Computed values

Task: estimate the r2SCAN+SOC result for a neutral S vacancy in Ti7As2S2 (Imm2) (33-atom cell, from the pure elements) (remark: doubtful: it includes the strain energy of another functional's geometry).
Answer: ΔEf 4.7 eV

Q: What does DFT (PBEsol) give for Pb6Se5S (P-62m, hexagonal)?
A: The bulk modulus is 53 GPa.

Task: estimate the HSE06 hybrid DFT result for ordered inverse spinel magnesium orthotitanate.
Answer: calculated largest energy gap near the Fermi level 5.289 eV and calculated energy separation between the highest filled and lowest empty states 5.289 eV

Q: What does DFT (PBEsol) give for a neutral Rh vacancy (site 1 of 2) in IrRh4Al5 (P4/mmm, tetragonal) (40-atom cell)?
A: The D(E) averaged from about 0.4 eV below to about 0.4 eV above EF is 0.280 states/eV per atom.

Task: estimate the r2SCAN meta-GGA result for the PtAg(0001) surface (P-3m1, trigonal) (9.5 Å film).
Answer: ⟨dNN⟩ 2.784 Å, height difference between the highest and lowest nuclei in the film 7.118 Å and closest atom–atom distance 2.784 Å

Task: estimate the DFT (PBEsol) result for a Sc-for-Ti substitution (site 2 of 2) in Ca3LaTi4O12 (Pm, monoclinic) (1 in 8).
Answer: substitution energy -0.9 eV

Q: What does DFT (PBEsol) give for the Ca2CdSbBi(100) surface (Cmc21, orthorhombic) (4.7 Å film)?
A: The valence band maximum below the vacuum level is 4.5 eV.

Q: What does HSE06 hybrid DFT give for the Hf2CSn(11-20) surface (R3m, rhombohedral) (4.9 Å film)?
A: The WF is 3.4 eV.

Q: What does DFT (PBEsol) give for the Y2PdGe(100) surface (P21/m, monoclinic) (10.8 Å film)?
A: The surface energy per unit area is 1.0 J/m².

Q: What does optB88-vdW give for a neutral Al vacancy in Nb2CuAl3 (R-3m, rhombohedral) (24-atom cell, from the pure elements) (remark: doubtful: it includes the strain energy of another functional's geometry)?
A: The ΔEf is 2.6 eV.

Q: What does PET-OMat-S (machine-learned potential) give for a neutral Te vacancy (site 1 of 3) in ordered Mg0.5Cd0.5Se0.25Te0.75 (C2, monoclinic) (32-atom cell, from the pure elements)?
A: The ΔEf is 2.8 eV.

Q: What does r2SCAN meta-GGA give for a neutral N interstitial defect in Ti2AlC (R-3m, rhombohedral) (28-atom cell)?
A: The D(E) averaged from about 0.4 eV below to about 0.4 eV above EF is 0.426 states/eV per atom.

Task: estimate the r2SCAN meta-GGA result for a slab cut parallel to the (100) plane of ZrMnPt2 (about 8 Å thick, with Fe for the outermost Mn).
Answer: calculated electronic band gap 0.0 eV

Task: estimate the rMGGAC result for Ta2ReS5Se (Cm).
Answer: calculated electronic band gap 0.0 eV

Q: What does r2SCAN meta-GGA give for an Au-for-Ru substitution (site 4 of 4) in Ba2Ru7O18 (P-1, triclinic) (1 in 7) (remark: doubtful)?
A: The D(E) averaged from about 0.4 eV below to about 0.4 eV above EF is 0.308 states/eV per atom and the max. atomic spin moment ms is 1.419 Bohr magnetons.

Task: estimate the mBEEF result for Ba2YbReO6 (Fm-3m, cubic).
Answer: D(E) averaged from about 0.4 eV below to about 0.4 eV above EF 0.541 states/eV per atom

Q: What does r2SCAN+SOC give for the Cs2K2HgSb2(11-20) surface (R-3m, rhombohedral) (12.2 Å film) (remark: doubtful: it includes the strain energy of another functional's geometry)?
A: The surface energy per unit area is 0.2 J/m².

Task: estimate the DFT (PBEsol) result for FeIr2 (C2/m) (remark: not the ground state).
Answer: lattice parameter a 9.641 Å, b 2.684 Å, c-axis lattice parameter 6.244 Å, crystal density 18.71 g/cm^3, ⟨dNN⟩ 2.579 Å and ∠(a, c) of the conventional cell 104.7 deg

Task: estimate the MACE-MPA-0 (machine-learned potential) result for K2TlPO4 (Imm2, orthorhombic).
Answer: formation energy per atom -2.1 eV per atom

Q: What does DFT-LDA give for Sc2Ti2Ni7Pd5 (I-42m, tetragonal) (remark: doubtful: it includes the strain energy of another functional's geometry)?
A: The alloy formation enthalpy from the P4/mmm parent compounds ScTiPd6 and ScTiNi6 is 54.19 meV per atom.

Task: estimate the DFT (PBEsol) result for the Ti2Ir3Sn2(11-20) surface (R3m, rhombohedral) (6.6 Å film).
Answer: D(E) averaged from about 0.2 eV below to about 0.2 eV above EF 0.566 states/eV per atom

Q: What does HSE12s give for the Ti3Ru(010) surface (Cmcm, orthorhombic) (13.3 Å film)?
A: The calculated electronic band gap is 0.0 eV.

Q: What does HSE06 hybrid DFT give for a neutral Cr vacancy in SrCr2As2 (I4/mmm, tetragonal) (25-atom cell) (remark: not the ground state)?
A: The D(E) averaged from about 0.4 eV below to about 0.4 eV above EF is 0.309 states/eV per atom, the spin polarization P close to the Fermi level is 41.12 %, the net magnetic moment of the simulation cell (spin only) is 31.18 Bohr magnetons and the max. atomic spin moment ms is 3.401 Bohr magnetons.

Task: estimate the HSE06 hybrid DFT result for CsTlTe (P3m1, trigonal) (remark: doubtful).
Answer: me* 1.82 m0